DFT results

At the PBEsol level, rhombohedral Sn3Si2 (space group R-3m) shows a density of states within about 0.2 eV of the Fermi energy of 0.068 states/eV per atom. According to r2SCAN, rhombohedral Sn5STe4 (space group R-3m) (in the Ge5STe4 lattice) has a density of states within about 0.2 eV of the Fermi energy of 0.124 states/eV per atom. At the r²SCAN+SOC level, tetragonal TiNbAs (space group P4/nmm) (in the TiNbSb lattice) shows a density of states within about 0.2 eV of the Fermi energy of 0.658 states/eV per atom. According to PBEsol, Cr5Ga2C3 (space group R-3m) has a density of states within about 0.2 eV of the Fermi energy of 0.995 states/eV per atom. At the LDA level, CeRuFe (space group Imma) shows a density of states within about 0.2 eV of the Fermi energy of 1.380 states/eV per atom, a spin polarization near EF of -30.26 % and a largest atomic spin magnetic moment of 1.645 μ_B. At the optPBE-vdW level, cubic SnSe (space group Pm-3m) shows a density of states within about 0.2 eV of the Fermi energy of 0.499 states/eV per atom. According to revTPSS, Ti2MoNi (space group P4/mmm) has a density of states within about 0.2 eV of the Fermi energy of 0.930 states/eV per atom and an average band velocity magnitude at EF of 2.969 10⁵ m/s. According to PBEsol, hexagonal CaAuBi (space group P63mc) has a density of states within about 0.2 eV of the Fermi energy of 0.157 states/eV per atom. At the r2SCAN level, monoclinic TaPtS4 (space group P2/m) shows a density of states within about 0.2 eV of the Fermi energy of 0.532 states/eV per atom. At the HISS level, tetragonal Lu2Pd3ZnSi4 (space group P-4m2) (remark: doubtful) shows a density of states within about 0.2 eV of the Fermi energy of 0.256 states/eV per atom. According to PBEsol, orthorhombic HfMoZr2Si4 (space group Pmmm) has a density of states within about 0.2 eV of the Fermi energy of 0.563 states/eV per atom. According to HSE06, NiAs-type CrTe (space group P63/mmc) has a density of states within about 0.2 eV of the Fermi energy of 0.229 states/eV per atom, a spin polarization near EF of 87.41 % and a largest atomic spin magnetic moment of 3.870 μ_B. Experiment gives it an ordered moment of 2.45 μB (NiAs type, for Cr). At the r²SCAN+D3(BJ) level, 1T-TaS2 (space group P-3m1) (+2% [11-20] uniaxial strain, lateral dimensions fixed) shows a density of states within about 0.2 eV of the Fermi energy of 0.532 states/eV per atom, an average band velocity magnitude at EF of 5.163 10⁵ m/s, an elastic strain energy of 3.891 meV per atom and a σ (uniaxial, tension positive) of 3.245 GPa. At the BEEF-vdW level, trigonal Pt2Pd3Si4 (space group P3m1) (P = 10 GPa) shows a density of states within about 0.2 eV of the Fermi energy of 0.347 states/eV per atom. According to LDA, cubic ZrPdAuIn (space group F-43m) (-1% (111) biaxial strain) has a density of states within about 0.2 eV of the Fermi energy of 0.447 states/eV per atom and an average band velocity magnitude at EF of 5.770 10⁵ m/s. At the PBEsol level, tetragonal Ti3Co4 (space group I4/mmm) shows a density of states within about 0.2 eV of the Fermi energy of 1.210 states/eV per atom and a largest atomic spin magnetic moment of 1.351 μ_B. At the PBEsol+SOC level, hexagonal ZrCo7 (space group P-6m2) shows a density of states within about 0.2 eV of the Fermi energy of 1.135 states/eV per atom, a largest atomic spin magnetic moment of 1.511 μ_B and a magnitude of the largest atomic orbital magnetic moment of 0.075 μ_B. At the BEEF-vdW level, Cs2KWBrCl5 (space group I4mm) shows a density of states within about 0.2 eV of the Fermi energy of 1.502 states/eV per atom. At the PBEsol+SOC level, hexagonal GdPdGa (space group P-62m) shows a density of states within about 0.2 eV of the Fermi energy of 0.718 states/eV per atom, a largest atomic spin magnetic moment of 6.763 μ_B and a magnitude of the largest atomic orbital magnetic moment of 0.049 μ_B. According to PBEsol, CdCu3S3Se (space group Pmm2) has a density of states within about 0.2 eV of the Fermi energy of 0.711 states/eV per atom. At the mBEEF level, trigonal Sn3S2Te4 (space group P3m1) (+3% uniaxial strain parallel to [11-20]) shows a density of states within about 0.2 eV of the Fermi energy of 0.310 states/eV per atom. According to PBEsol, tetragonal Pd5GeP (space group P4/mmm) (in the Pd5SnP lattice) has a density of states within about 0.2 eV of the Fermi energy of 0.462 states/eV per atom, a G_VRH of 44.07 GPa, a Young's modulus E in the Hill approximation of 120.2 GPa, a c11 of 199.9 GPa, a c12 of 147.8 GPa and a c13 of 104.1 GPa. At the PBEsol level, tetragonal La3Mg4Lu (space group P4/mmm) (+1.5% (001) biaxial strain) shows a density of states within about 0.2 eV of the Fermi energy of 1.012 states/eV per atom, an elastic strain energy of 1.697 meV per atom and a ⟨σ∥⟩ (tension positive) of 0.580 GPa. According to SCAN+rVV10, In3GaNAs3 (space group R3m) (at 4 GPa) has a density of states within about 0.2 eV of the Fermi energy of 0.116 states/eV per atom.